First-principles data

DFT (PBE) gives ordered Ge<sub>0.5</sub>Sn<sub>0.5</sub>O<sub>2</sub> (P2<sub>1</sub>/c) (+1.6% (001) biaxial strain, out-of-plane dimension fixed) a calculated smallest direct gap of 0.501 eV.